Computed values

When orthorhombic ordered CdS0.6Se0.2Te0.2 (Imm2, no. 44) is calculated with PBEsol, the G_VRH is 15.91 GPa, the isotropic Young's modulus in the Voigt–Reuss–Hill (VRH) scheme is 43.50 GPa, the Poisson's ratio (Voigt–Reuss–Hill average) is 0.367, the polycrystalline P-wave velocity is 3.781 km s⁻¹ and the polycrystalline transverse sound velocity is 1.732 km s⁻¹.
We ran PBEsol+DMFT on hexagonal BeY3CrS7 (P63, no. 173) (remark: not the ground state) and found that its largest long-lived d-shell local moment in the paramagnetic state is 3.049 Bohr magnetons and its instantaneous d-shell moment (maximum over sites) is 3.278 Bohr magnetons.
When a sheet of tetragonal BiOCl (P4/nmm, no. 129) (1 layer) is calculated with r2SCAN+D3(BJ), the cleavage energy Ecl is 0.42 J/m2.
We ran vdW-DF2 on CaBi2S4 (R-3m) and found that its atomic volume is 27.8 Å3/atom.
We ran r2SCAN on a (100) film of W5Mo4 (about 9 Å thick, with Co for the outermost W) and found that its density of electronic states g(E) within roughly 0.2 eV on either side of the Fermi level is 0.919 states/eV per atom.
We ran HSE06 on a neutral O vacancy (next to 1 Cu and 1 Ru) in trigonal Ba3RuCu2O9 (P-3m1, no. 164) (30-atom cell) (remark: doubtful: the run may have ended in a false, metastable or unconverged electronic or spin state) and found that its total spin moment per cell is 5.49 Bohr magnetons and its highest spin moment of any atom is 1.834 Bohr magnetons.
We ran r2SCAN on a neutral vanadium vacancy (14-fold site) in tetragonal V8Ni (I4/mmm, no. 139) (27-atom cell) and found that its maximum host-atom displacement is 0.210 Å.
We ran HSE06 on a neutral Ru vacancy (14-fold site) in orthorhombic Ru6GeSi5 (Pmmm, no. 47) (24-atom cell, from the pure elements) (remark: doubtful: it includes the strain energy of another functional's geometry) and found that its ΔEf is 2.84 eV.
When Fe replacing In in InP (1 in 16) is calculated with LDA (remark: doubtful: it includes the strain energy of another functional's geometry), the substitution energy is 2.41 eV.
When a neutral Mg vacancy (site 2 of 2) in Mg2PbSnS4 (P2/m) (32-atom cell, from the pure elements) is calculated with r2SCAN, the ΔEf is 2.99 eV.
We ran HSE06 on a neutral Te antisite on the Hg site in tetragonal KNaHgTe2 (I-4m2, no. 119) (25-atom cell) and found that its calculated largest energy gap near the Fermi level is 1.474 eV and its calculated gap between the highest occupied and lowest unoccupied levels is 1.474 eV.
We ran PBEsol on a (101)-oriented surface of tetragonal Zr4NiP (P4/mcc, no. 124) (6.1 Å film) and found that its workfunction is 3.50 eV.
When a (110)-oriented surface of monoclinic Ag4CuAl3 (P2/m, no. 10) (4.9 Å film) is calculated with r2SCAN (remark: doubtful: the cells may differ in a second way, such as a distortion that only some of them made, so their differences needn't come from the stated change), the surface formation energy is 0.77 J/m2.
We ran HSE06 on a neutral vanadium vacancy in orthorhombic V2RhPt (Cmmm, no. 65) (32-atom cell) and found that its density of electronic states g(E) within roughly 0.4 eV on either side of the Fermi level is 0.669 states/eV per atom.
When a neutral Zr antisite on the Hf site in tetragonal ordered Hf0.5Zr0.5O2 (I41/amd, no. 141) (24-atom cell, from the pure elements) is calculated with PET-OMat-S (machine-learned potential), the ΔEf is 0.27 eV.
When Ag substituting for Pd (site 4 of 4) in Fe2Pd9Bi (P4/mmm) (1 in 18) is calculated with r2SCAN+rVV10, the density of electronic states g(E) within roughly 0.4 eV on either side of the Fermi level is 0.627 states/eV per atom, the spin polarization ratio near the Fermi energy is -43.80 %, the total spin moment per cell is 18.12 Bohr magnetons and the highest spin moment of any atom is 3.650 Bohr magnetons.
We ran PBEsol on Ni substituting for Fe in Cr6MnFe (P4/mmm) (1 in 4) (remark: doubtful) and found that its substitution energy is 0.37 eV.
When B substituting for Si in Cu2MnSiSe4 (I-42m) (1 in 4) is calculated with HSE06 (remark: doubtful: it includes the strain energy of another functional's geometry), the substitution energy is 1.78 eV.
When a neutral Ta vacancy (site 1 of 2) in monoclinic Ta2NbWSi8 (P2/m, no. 10) (24-atom cell, from the pure elements) is calculated with MACE-MPA-0 (machine-learned potential), the ΔEf is 3.38 eV.
When hexagonal Y3RuGa3Ge2 (P-62m, no. 189) is calculated with LDA, the density of electronic states g(E) within roughly 0.2 eV on either side of the Fermi level is 0.373 states/eV per atom.
When a (001) film of Pt4NiCu4 (about 7 Å thick (on the ordered crystal's own axes), with Au for the outermost Cu) is calculated with WC, the workfunction is 5.32 eV.
When the (100) surface of Cd2STe (Pmn21) (13.1 Å film) is calculated with HSE06, the calculated energy gap is 2.19 eV.
When a (100)-oriented surface of layered antiperovskite Na4OI2 (9.3 Å film) is calculated with HSE06, the calculated minimum direct band gap is 3.361 eV.
We ran r2SCAN+D4 on a neutral Ga vacancy (site 1 of 2) in orthorhombic ordered In0.25Ga0.5Al0.25As (Pmm2, no. 25) (32-atom cell) (remark: doubtful) and found that its calculated largest energy gap near the Fermi level is 0.889 eV.